With r²SCAN, we obtain for the Mg-Cu compound Mg₂Cu (Fddd, orthorhombic) a net magnetic moment of 0.00 μB per atom.
Calculations on telluronevskite (Bi₃TeSe₂) (P3̄m1, trigonal) with HSE06 yield a net magnetic moment of 0.00 μB per atom.
With r2SCAN+rVV10, we obtain for SrSb₂S₄ (P2₁/c, monoclinic) a net magnetic moment of 0.00 μB per atom.
With r²SCAN, we obtain for the Np-Pd compound NpPd₃ (Pm3̄m, cubic) a net magnetic moment of 0.00 μB per atom.
Calculations on kotoite-type Mn₃(BO₃)₂ with HSE06 yield a net magnetic moment of 0.00 μB per atom.
With GGA-PBEsol, we obtain for Y₂Zr₂N₃ (yttrium zirconium nitride) (C2/m, monoclinic) a net magnetic moment of 0.00 μB per atom.
With r²SCAN, we obtain for Ca₂AlNbO₆ (calcium aluminum niobium oxide) (P2₁/c, monoclinic) a net magnetic moment of 0.00 μB per atom.
With r2SCAN+U, we obtain for Cr₈Hf₇RuF₄₈ (chromium hafnium ruthenium fluoride) (P1̄, triclinic) (remark: the magnetic order is undecided) a net magnetic moment of 0.47 μB per atom.
With r²SCAN, we obtain for Fe5Ni6Si (C2/m) a net magnetic moment of 1.50 μB per atom.
Calculations on MgMo₃S₄ (magnesium molybdenum sulfide) (P1̄, triclinic) with r2SCAN+rVV10 yield a net magnetic moment of 0.00 μB per atom.
Calculations on Li₁₇RhTa₁₈O₃₆ (lithium rhodium tantalum oxide) (P3̄m1, trigonal) with HSEsol (remark: the magnetic order is undecided) yield a net magnetic moment of 0.03 μB per atom.
Calculations on Zr₃CBi (Cmcm, orthorhombic) with r2SCAN+rVV10 yield a net magnetic moment of 0.00 μB per atom.
Calculations on Ag₈Hg₃Ge₄OsTe₈S₈ (P1, triclinic) with r2SCANh yield a net magnetic moment of 0.00 μB per atom.
With r²SCAN, we obtain for La₄Cu₃Si (lanthanum copper silicide) (Pm, monoclinic) a net magnetic moment of 0.00 μB per atom.
With r²SCAN, we obtain for Sn₂SiO₆ (C2/c, monoclinic) a net magnetic moment of 0.00 μB per atom.
Calculations on the Mn-Pd compound MnPd (P4/mmm, tetragonal) with OFR2 yield a net magnetic moment of 0.00 μB per atom.
With r2SCAN+rVV10, we obtain for the Ni-Cu compound Ni₃Cu₇ (R3̄m, rhombohedral) (remark: the magnetic order is undecided) a net magnetic moment of 0.00 μB per atom.
Calculations on Ti4MoIr3 (I4/mmm) with r²SCAN yield a net magnetic moment of 0.00 μB per atom.
With r2SCAN+rVV10, we obtain for In₁₅ReSe₁₆S₈ (P1, triclinic) a net magnetic moment of 0.00 μB per atom.
With GGA-PBEsol, we obtain for La6WO12 (R-3) a net magnetic moment of 0.00 μB per atom.
With r2SCAN+rVV10, we obtain for HfTe (R-3m) (remark: the magnetic order is undecided) a net magnetic moment of 0.14 μB per atom.
With r²SCAN, we obtain for the Ti-Nb-Rh compound Ti₆NbRh₅ (Immm, orthorhombic) a net magnetic moment of 0.00 μB per atom.
Calculations on Ru2Ir3 (C2/c) with r²SCAN yield a net magnetic moment of 0.00 μB per atom.
With HSE06, we obtain for HgAl2Te4 (I-4) a net magnetic moment of 0.00 μB per atom.
With r²SCAN, we obtain for Zr7TiPd16Ga8 (Fm-3m) a net magnetic moment of 0.00 μB per atom.
With r2SCAN+U, we obtain for ZnMn15O4F24 (Cm) (remark: the magnetic order is undecided) a net magnetic moment of 0.11 μB per atom.
Calculations on InMo₃Te₃ (indium molybdenum telluride) (P6₃/m, hexagonal) with r2SCAN+rVV10 yield a net magnetic moment of 0.00 μB per atom.
With r²SCAN, we obtain for Hf₃C₂ (hafnium carbide) (C2/m, monoclinic) a net magnetic moment of 0.00 μB per atom.
Calculations on Ag7CuTa4Nb4O24 (I4mm) with HSE06 yield a net magnetic moment of 0.00 μB per atom.
With HSE06, we obtain for orthorhombic antiperovskite Ba₃SiO a net magnetic moment of 0.00 μB per atom.
Calculations on K2Sn2S3 (P21/c) with r2SCAN+rVV10 yield a net magnetic moment of 0.00 μB per atom.
With r²SCAN, we obtain for BaAl(BO₃)F₂ (P6₃/m, hexagonal) a net magnetic moment of 0.00 μB per atom.